According to r²SCAN, CrSc3Na3Se8 [R-3m, rhombohedral] has a heat of formation of -1.56 eV per atom.

At the r²SCAN level, TmSc3(BO3)4 [P-1] shows a heat of formation of -3.30 eV per atom.

At the r²SCAN+rVV10 level, NbRb2I5Cl [I4mm, tetragonal] shows a heat of formation of -1.25 eV per atom.

At the r²SCAN level, Pt3Ir2Rh3 [Immm, orthorhombic] shows a heat of formation of 0.00 eV per atom.

At the r²SCAN+rVV10 level, PtP4F12 [I-43m, cubic] shows a heat of formation of -2.49 eV per atom.

At the r²SCAN level, GaAgSr [C2/m, monoclinic] shows a heat of formation of -0.40 eV per atom.

At the r²SCAN+rVV10 level, C15H19CoO [P-1, triclinic] shows a heat of formation of -0.07 eV per atom.

According to r²SCAN+rVV10, AlSiPS [P3m1, trigonal] has a heat of formation of -0.59 eV per atom.

At the r²SCAN level, BiPd9Ti2 [P4/mmm, tetragonal] shows a heat of formation of -0.51 eV per atom.

According to r²SCAN, AlCu2Pd5 [Pbam, orthorhombic] has a heat of formation of -0.40 eV per atom.

According to r²SCAN+U, RuNi2Na3O6 [C2/m, monoclinic] has a heat of formation of -1.55 eV per atom.

According to r²SCAN+rVV10, LiTaCl6 [P-31m] has a heat of formation of -1.74 eV per atom.

According to r²SCAN+rVV10, Pu2MnRbSe4 [Cmcm, orthorhombic] has a heat of formation of -1.62 eV per atom.

According to r²SCAN, Nb2PdIn [Pmma] has a heat of formation of -0.32 eV per atom.

At the r²SCAN level, CoFeNb4 [I422, tetragonal] shows a heat of formation of 0.00 eV per atom.

According to r²SCAN+U, PtCuLa2O6 [P2_1/c, monoclinic] has a heat of formation of -2.35 eV per atom.